DFT results

cubic Pt<sub>3</sub>Al; DFT-PBEsol; volume: 14.5 Å³ per atom
Ca2ZrPbO6 (space group C2/m); SevenNet-l3i5 (machine-learned potential); volume: 14.0 Å³ per atom
Mg2Cd2CoCu3 (space group P4mm), 1 + 1 superlattice; DFT-r2SCAN; volume: 15.3 Å³ per atom
CsKGa<sub>2</sub>Pb<sub>2</sub> (space group P4mm, no. 99); PET-OMat-S (machine-learned potential); volume: 36.3 Å³ per atom
FeRuN<sub>4</sub> (space group P2<sub>1</sub>2<sub>1</sub>2, no. 18), (2,2) superlattice; DFT-PBEsol; volume: 8.1 Å³ per atom
Pt<sub>4</sub>Ag<sub>2</sub>InGa (space group P4/mmm, no. 123), (1,1) superlattice; MACE-MPA-0 (machine-learned potential); volume: 16.5 Å³ per atom
Cu<sub>4</sub>Ge<sub>2</sub>Se<sub>3</sub>S<sub>3</sub> (space group Pmm2, no. 25), (2,2) superlattice; PET-OMAD-S (machine-learned potential); volume: 19.5 Å³ per atom
LiScS<sub>2</sub> (space group P3m1, no. 156); DFT-r2SCAN; volume: 18.2 Å³ per atom
PdCuIn<sub>2</sub>Bi (space group P3m1, no. 156); DFT-r2SCAN; volume: 21.6 Å³ per atom
Cu<sub>2</sub>SiGeAs<sub>2</sub>S<sub>2</sub> (space group R3m, no. 160), (2,2) superlattice; DFT-PBEsol; volume: 19.3 Å³ per atom
Ni2SnSb (space group Amm2); DFT-PBEsol; volume: 16.1 Å³ per atom
MgCo<sub>2</sub>Zn<sub>3</sub>Si<sub>2</sub> (space group P3m1, no. 156); DFT-PBEsol; volume: 13.4 Å³ per atom